When the (010) surface of ordered MoSi$_{0.5}$Ge$_{1.5}$ (space group No. 8) (6.5 Å thick film) is calculated with LDA (remark: doubtful: it includes the strain energy of another functional's geometry), the surface energy per unit area is 2.50 J m-2.
When the (100) surface of Ga$_2$AlN$_2$As (space group No. 44) (6.8 Å thick film) is calculated with MACE-MPA-0 (machine-learned potential), the surface energy per unit area is 0.80 J m-2.
We ran mBEEF on the (110) surface of MgNi$_2$Al (space group No. 123) (6.1 Å thick film) (remark: doubtful: it includes the strain energy of another functional's geometry) and found that its surface energy per unit area is 1.62 J m-2.
When the (10$\bar{1}$0) surface of Hf$_2$Mn$_3$Ga (space group No. 194) (12.7 Å thick film) is calculated with HSEsol (remark: doubtful: it includes the strain energy of another functional's geometry), the surface energy per unit area is -2.07 J m-2.